Computed values

Compound	Symmetry	Case	Method	Remark	Quadrupole coupling eQVzz/h of ⁷⁵As [MHz]	Field-gradient asymmetry η	Net spin on the atom (in its Voronoi cell) [electrons]	Net s spin on the atom (in its PAW sphere) [electrons]	Net p spin on the atom (in its PAW sphere) [electrons]	Net d spin on the atom (in its PAW sphere) [electrons]
zinc blende GaAs	F-43m, cubic	Ga–As complex (Ga_As–As_Ga), charge -1, spin 1/2, about C3v symmetry, nucleus: As with 1 Ga at 2.49 Å and 3 As at 2.52 to 2.53 Å, part of the defect, 2.52 Å from the atom with the most spin	hybrid DFT (HSE06)	this charge is never the stable one	-186	0.00	0.150	0.084	0.030	0.002